Simulation summary

- GeSiC₂ (P4̄m2, #115): GW (G₀W₀@r2SCAN) computed energy band gap 2.4 eV
- Cs2CaCd2S4 (C2/m): DFT-PBEsol softest optical mode frequency at q = 0 (negative if unstable) 41.45 cm⁻¹, ε∞ (isotropic average) 4.828, mean long-wavelength refractive index 2.197
- Lu₂WMo (P4mm, #99): DFT (LDA) N(E) within ~0.2 eV of EF 0.804 states/eV per atom, mean Fermi speed 3.655 10⁵ m/s
- Mo₃AlGa₂Sb₃ (Fmm2, #42): DFT (LDA) (remark: doubtful: it includes the strain energy of another functional's geometry) ΔHf -0.1 eV per atom